## tetragonal Lu4CuIn3 (P4/mmm), (001) biaxial strain, ε = +1.6%
DFT (r2SCAN) results
ε⊥ (normal to the (001) plane): -2.066 %

## trigonal GeSnS2Te2 (P-3m1)
DFT (LDA) results
formation energy per atom: -0.13 eV/atom

## monoclinic La2SiO5 (C2/c), (001) biaxial strain, ε = +3%
DFT (r2SCAN) results
calculated band gap: 4.47 eV
experimental value: La2SiO5 (P21/c): optical gap 4.94 eV (undoped, indirect-allowed Tauc plot, diffuse reflectance)

## tetragonal La3CuN3 (P4/mmm)
vdW-DF-C09 results
density of electronic states g(E) within roughly 0.2 eV on either side of the Fermi level: 0.218 states/eV per atom

## hexagonal BSe (P63/mmc)
MGGAC results
density of electronic states g(E) within roughly 0.2 eV on either side of the Fermi level: 0.165 states/eV per atom
mean Fermi speed: 11.75 10⁵ m/s

## rhombohedral Sc2CI2 (R-3m), R-3m symmetry prior to optimization
rev-vdW-DF2 results
energy relative to the P-3m1 phase: 0.65 meV/atom

## CsRbCd2Bi2 (P4mm), on the lattice of CsRbMg2Bi2
PET-MAD-S 1.6 (machine-learned potential) results
Hill shear modulus: 10.02 GPa
polycrystalline Young's modulus (Hill): 25.17 GPa
C11: 38.87 GPa
C12: 5.71 GPa
C13: 11.42 GPa
C33: 22.43 GPa

## monoclinic KCN5O2 (Cc), (001) biaxial strain, ε = -0.5%
PET-MAD-S 1.6 (machine-learned potential) results
strain energy: 0.016 meV/atom
mean in-plane stress (negative in compression): -0.072 GPa

## tetragonal Ag2AuSn (P4/mmm)
SCAN results
calculated band gap: 0.00 eV

## monoclinic Cd5HgS3Te3 (Cm)
Stillinger-Weber (force field) results
min. optical phonon freq. at Γ (imag. as negative): 48.75 1/cm

## rhombohedral TaCu (R-3m)
hybrid DFT (HSE06) results
density of electronic states g(E) within roughly 0.2 eV on either side of the Fermi level: 0.558 states/eV per atom
mean Fermi speed: 6.886 10⁵ m/s

## cubic Rh3GaC (Pm-3m)
SOGGA results
polycrystalline P-wave velocity: 6.074 km/s
transverse wave speed cT in a polycrystalline solid: 2.978 km/s
Debye temperature ΘD from the average sound velocity: 427.6 K